Simulation summary

| formula | space group | system | functional | remark | result |
|---|---|---|---|---|---|
| Nb5Al | Cmmm, no. 65 | - | DFT-HSE06 | - | average DOS within approximately ±0.2 eV of the Fermi level 0.720 states/eV per atom |
| La2FeMoCu2Al10 | C2, no. 5 | - | DFT-HSE06 | doubtful | maximum spin magnetic moment on a single atom 2.216 Bohr magnetons |
| BaGaBi | P3m1 | - | DFT-r2SCAN | - | CBM effective mass 0.28 m₀ |
| ScAuO3 | Cmmm | neutral Au interstitial, 30-atom cell, from the pure elements | DFT-r2SCAN | - | formation energy 3.7 eV |
| Cs2CuMnI3Cl3 | Fmm2 | - | DFT-r2SCAN | - | maximum spin magnetic moment on a single atom 4.273 Bohr magnetons |
| Mg6In2N | Fm-3m, no. 225 | - | TM | - | average DOS within approximately ±0.4 eV of the Fermi level 0.403 states/eV per atom |
| chalcopyrite CuAlTe2 | - | W_Cu center, 1 of 8 replaced | PBE0-1/3 | - | M_tot per cell 1 Bohr magnetons; maximum spin magnetic moment on a single atom 0.481 Bohr magnetons |
| Ti8Ir2Ga | C2/m | (110) surface, 4.1 Å film | DFT-PBEsol | - | surface energy 2.2 J m-2 |
| RaB2SnO6 | R-3, no. 148 | neutral V_Sn center, 40 atoms per supercell, pure elements as reference | r2SCAN+D3(BJ)-ATM | doubtful: the cell's symmetry or starting geometry may have kept it from a lower structure | formation energy 12.5 eV |
| Ti3Ir2Ge3 | P-62m | - | DFT-PBEsol | - | average DOS within approximately ±0.4 eV of the Fermi level 0.621 states/eV per atom |
| AgCu2Al3In | Amm2, no. 38 | - | DFT-r2SCAN | - | mean atomic volume 16 Å³ per atom |
| LaY5Al4 | P4/mmm, no. 123 | neutral V_La center, 40-atom supercell | EV93 | - | average DOS within approximately ±0.4 eV of the Fermi level 0.722 states/eV per atom |
| PuRh3 | Pm-3m, no. 221 | neutral Pu_Rh center, Pu-rich environment, 32 atoms per supercell | DFT-PBEsol | doubtful: the cells may be in different spin or electronic states, so their differences needn't come from the stated change | formation energy -8.6 eV |
| InSbTe2(11-20) | R3m, no. 160 | slab thickness = 4.3 Å | DFT-PBEsol | - | surface energy 0.3 J m-2 |
| TiWO3(001) | C2/m, no. 12 | slab thickness = 13.3 Å | DFT-r2SCAN | - | work function φ 2.9 eV |
| MgCdZn6O8 | Pm | neutral Zn vacancy (site 1 of 6), 32-atom cell | DFT-r2SCAN | - | M_tot per cell 1.999 Bohr magnetons; maximum spin magnetic moment on a single atom 0.412 Bohr magnetons |